When a (100)-oriented SrTcO3 surface in C2/m, no. 12 (12.2 Å thin film) is calculated with BLYP, the electron affinity is 2.76 eV.

We ran optB88-vdW on tin at the aluminum position (8-fold site) in LaPt4Al3 in R-3m, no. 166 (substituted fraction x = 1/21) and found that its density of states within about 0.4 eV of the Fermi level is 0.303 states/eV per atom.

We ran r²SCAN on manganese at the molybdenum position (next to 8 Mo) in WMo3 in Fm-3m, no. 225 (substituted fraction x = 1/24) (remark: doubtful: the k-mesh, or the interpolation on it, may be too coarse) and found that its change in volume per atom is -0.394 %.

We ran optPBE-vdW on Y4ZnC2Bi in P-6m2, no. 187 (remark: doubtful: it includes the strain energy of another functional's geometry) and found that its formation energy is -0.53 eV/atom.

We ran GGA-PBEsol on chromium at the vanadium position in Cs2KVCl6 in Fm-3m, no. 225 (substituted fraction x = 1/4) and found that its lattice constant a is 10.58 Å, its mean distance from the doped site to its 6 nearest neighbours is 2.330 Å and its change in volume per atom is -0.331 %.

When a (010)-oriented SrYAgSe3 surface in P21/m, no. 11 (8.2 Å thin film) is calculated with HSE, the calculated smallest direct gap is 2.615 eV.

We ran r²SCAN-L on Ca5Sc3 in Cmmm, no. 65 and found that its calculated band gap is 0.00 eV.

We ran r²SCAN on the (010) surface of SrPt2SnAs in P21/m (6.7 Å film) and found that its work function is 3.87 eV.

We ran GGA-PBEsol on chromium at the molybdenum position in β-Mn-type Mo3Al2C (substituted fraction x = 1/12) and found that its substitution energy is 0.16 eV.

We ran r²SCAN-L on alpha-cristobalite GeO2 in P41212 and found that its calculated widest gap near the Fermi level is 3.591 eV and its calculated gap between filled and empty levels is 3.591 eV. Measurements on GeO2 (amorphous) find an optical gap of 5.6 eV (absorption edge, fused glass).

We ran r²SCAN+SOC on a (010)-oriented Zr2Pt2Ga surface in C2/c, no. 15 (8.4 Å thin film) and found that its density of states within about 0.2 eV of the Fermi level is 0.775 states/eV per atom.

When a neutral vacant magnesium site (next to 1 Se and 3 Te) in Mg2Cd2SeTe3 in C2, no. 5 (32-atom cell, chemical potentials of the pure elements) is calculated with r²SCAN, the formation energy is 4.29 eV.

When AuCoS2 in P2/c, no. 13 is calculated with r²SCAN+rVV10, the volume is 16.4 Å³/atom.

We ran HSE on a (110)-oriented CoNi5 surface in P4/mmm, no. 123 (3.5 Å thin film) (remark: doubtful: the run may have ended in a false, metastable or unconverged electronic or spin state) and found that its magnetic moment is 1.09 μB/atom.

We ran HISS on a (10-11) film of La3Y2 (about 9 Å thick ({733} on the underlying cubic axes), with Lu for the outermost Y) and found that its work function is 3.16 eV.

When a (100)-oriented Zr2VSi2 surface in P4/mbm, no. 127 (9.9 Å thin film) is calculated with SOGGA, the density of states within about 0.2 eV of the Fermi level is 0.782 states/eV per atom, the spin polarisation near the Fermi level is -9.14 % and the largest spin moment on one atom is 1.729 μB.

When silver at the silicon position (12-fold site) in C49-TiSi2 (substituted fraction x = 1/20) is calculated with SevenNet-l3i5 (machine-learned potential), the substitution energy is 1.89 eV.

We ran HISS on a (010)-oriented Cs2AgCl7 surface in I4/mmm, no. 139 (3.8 Å thin film) and found that its electron affinity is 5.71 eV.

When Zn substituting for Mg in MgTiFe4 in F-43m (1 in 4) is calculated with PBEsol+DMFT, the largest lasting moment of a d shell in the paramagnet is 1.215 μB and the largest instantaneous moment of a d shell is 2.108 μB.

We ran GGA-PBEsol on RuCo4In3 in P4/mmm and found that its volume is 14.0 Å³/atom.

We ran HSE on a neutral Zn vacancy in Rb2SnZn2Te4 in P-1 (27-atom cell) and found that its calculated widest gap near the Fermi level is 1.300 eV and its calculated gap between filled and empty levels is 0.000 eV.

When tantalum at the copper position in 2H-CuAlO2 (with 12.5% tantalum) is calculated with r²SCAN+rVV10 (remark: doubtful: differences from other cells or methods may come from unequal k-meshes, smearings or other settings), the largest spin moment on one atom is 0.570 μB.

We ran r²SCAN+SOC on Pb substituting for Si in HfCu2Si2 in I4/mmm (1 in 10) and found that its density of states within about 0.4 eV of the Fermi level is 0.274 states/eV per atom.

When a (101)-oriented Ni3AuZn2 surface in P4/mmm, no. 123 (8.0 Å thin film) is calculated with AM05 (remark: doubtful: it includes the strain energy of another functional's geometry), the surface energy is 2.36 J/m2.

When bismuth at the antimony position (site 1 of 5) in Ga5Al2As2Sb5 in P1, no. 1 (substituted fraction x = 1/10) is calculated with HISS, the calculated widest gap near the Fermi level is 0.947 eV and the calculated gap between filled and empty levels is 0.947 eV.

When YAu3Ga2 in C2/m, no. 12 is calculated with r²SCAN, the volume is 18.9 Å³/atom.

When silver at the copper position in YCuSnS3 in Ama2, no. 40 (substituted fraction x = 1/6) is calculated with r²SCAN, the substitution energy is 0.49 eV.

When phosphorus at the oxygen position in ferroelectric LiTaO3 in R3c, no. 161 (substituted fraction x = 1/24) is calculated with GGA-PBEsol (remark: doubtful), the calculated widest gap near the Fermi level is 1.077 eV. Experiment gives undoped LiTaO3 (R3c) a band gap of 4.7 eV.

When Zr3AlC in Cmcm is calculated with r²SCAN, the volume is 18.2 Å³/atom.

We ran r²SCAN on a (10-10)-oriented La3RhAl3Ge2 surface in P-62m, no. 189 (18.7 Å thin film) and found that its density of states within about 0.2 eV of the Fermi level is 0.434 states/eV per atom.

We ran GGA-PBEsol on MgCu2GeSe4 in I-42m, no. 121 and found that its lowest optical phonon at the zone centre (negative if imaginary) is 52.32 cm⁻¹.

When SrIr2SnSb in P4/nmm, no. 129 is calculated with PET-OMAD-S (machine-learned potential), the bulk modulus is 115 GPa.